Calculated properties

r²SCAN+rVV10 run on FrMnBr3 in P63/mmc, (10-10) surface, 13.2 Å film (remark: not the ground state) finished: maximum spin magnetic moment on a single atom = 4.602 μB
HSE06 run on Pd4Bi3 in I4/mmm, (101) surface, 7.0 Å film finished: mean density of states in a window of roughly ±0.2 eV centred on EF = 0.379 states/eV per atom
HSE06 run on cubic BaB6 in No. 221, neutral Ba(i) defect, 56 atoms/cell finished: calculated gap between the highest occupied and lowest unoccupied levels = 0.000 eV
r2SCAN run on tetragonal Zr2Si in No. 140, Y(Zr) defect, dopant: Y, 6.25% finished: unit-cell edge length a = 6.665 Å, lattice constant c = 5.319 Å, mean dopant–neighbour distance over the 15 closest atoms = 3.262 Å, volume change per atom = 1.498 %
r2SCAN run on orthorhombic Ag2SrGeS4 in No. 23, (001) slab, 3.8 Å thick film finished: E_vac − E_CBM = 3.5 eV
SevenNet-l3i5 (machine-learned potential) run on orthorhombic SnInZr in No. 63, neutral V(Zr) defect, 36-atom simulation cell, with respect to the elemental phases (remark: doubtful: it relaxed to a cell whose proportions differ from the given one's by over 8%) finished: formation energy = 1.5 eV
HSE06 run on monoclinic Pt2SnVSe8 in No. 12, two-dimensional (2D) nanosheet, 2 layers thick finished: maximum spin magnetic moment on a single atom = 1.359 μB
PBEsol run on Sc5Co in C2/m, (100) surface, 10.1 Å film finished: work function Φ = 3.2 eV